Simulation summary

1. SnSeTe(110) surface [C2/m, #12], t_film = 7.6 Å: DFT-PBEsol average distance from each atom to its closest neighbor 2.706 Å, distance between the top and bottom atomic planes of the slab 6.386 Å, minimum atomic pair distance r_min 2.631 Å
2. Cs2Li2HfSe4 [C222, #21], Rb-on-Cs substitution, 1 in every 8 substituted: DFT-HSE06 (remark: doubtful: it includes the strain energy of another functional's geometry) energy of substitution 0.15 eV
3. WMoSiGe3(010) surface [Cm, #8], t_film = 9.8 Å: DFT-PBEsol E_vac − EF 4.82 eV
4. HfZrNb2Si2(100) surface [I4mm, #107], t_film = 5.7 Å: DFT-HSE06 calculated Eg 0.00 eV
5. TiAl [Pmma], (010) surface, 5.8 Å film: DFT-PBEsol E_vac − EF 4.01 eV
6. La2ZnPtO6 [P21/c], Se substituting for O (site 3 of 3), 1 in 24: MACE-MPA-0 (machine-learned potential) energy of substitution 3.96 eV
7. Mg2TiAu3(110) surface [P4/mmm, #123], t_film = 8.9 Å: vdW-DF-C09 (remark: doubtful) spin polarization near EF 5.46 %
8. Ni3CuS8 [R-3, #148], neutral S monovacancy (next to 1 Cu, 2 Ni and 1 S), 24-atom supercell, elemental reference states: DFT-PBEsol ΔEf 1.15 eV
9. Ti4Mo(101) surface [I4/m, #87], t_film = 8.7 Å: DFT-HSE06 calculated Eg 0.00 eV
10. MgZrNi2Bi2 [I-42d, #122]: PET-OMat-S (machine-learned potential) formation energy -0.34 eV atom⁻¹
11. TaNb2Mo3 [P4/mmm], (101) surface, 6.1 Å film: DFT-r2SCAN E_vac − EF 3.73 eV
12. NaSnBr3, sheet: r²SCAN+D3(BJ)+SOC electron affinity χ 3.86 eV
13. NdCoSi3 [I4mm]: DFT-r2SCAN DOS near EF (about ±0.2 eV) 0.980 states/eV per atom, spin polarization near EF 70.47 %, largest local magnetic moment (spin contribution) 2.846 Bohr magnetons
14. ScZrAuZn [P4mm, #99], Ta-on-Zr substitution, 1 in every 8 substituted: optPBE-vdW DOS near EF (about ±0.4 eV) 0.842 states/eV per atom
15. Au2AgAl(110) surface [P4/mmm, #123], t_film = 8.7 Å: DFT-PBEsol surface formation energy 1.05 J/m²
16. SrCu2O3 [Cmmm, #65], Hf-on-Sr substitution, 1 in every 6 substituted: DFT-PBEsol DOS near EF (about ±0.4 eV) 0.326 states/eV per atom
17. La2YLuO6 [P2_1/c, #14], Hf-on-Lu substitution, 1 in every 4 substituted: r²SCAN+rVV10 energy of substitution 1.87 eV
18. CaMgAg4Au [I-4m2, #119]: DFT-PBEsol DOS near EF (about ±0.4 eV) 0.386 states/eV per atom, CaMgAg5–CaMgAu5 mixing energy (I-4m2 endmembers as reference) 0.780 meV per atom
19. TaWMo2, (010) film, about 9 Å thick (on the ordered crystal's own axes): DFT (LDA) E_vac − EF 4.87 eV
20. BeCd2ZnS4 [R3m, #160]: DFT-PBEsol cell volume per atom 20.6 A^3/atom
21. MgRhSi2 [Cmcm, #63], neutral antisite Rh on the Si sublattice, 32-atom supercell, elemental reference states: DFT-PBEsol ΔEf 0.26 eV
22. KBiO2 [C2/c], (100) surface, 9.6 Å film: DFT (LDA) electron affinity χ 3.61 eV
23. InGa5AlSb7 [Cm, #8], neutral Sb monovacancy (site 6 of 7), 28-atom host supercell: MS0 calculated electronic gap between occupied and empty levels 0.000 eV
24. Co7ReFe8 [Cmmm, #65], intermediate pair: DFT-r2SCAN (remark: doubtful) binding energy Eb of the defect pair (negative for attraction) 0.016 eV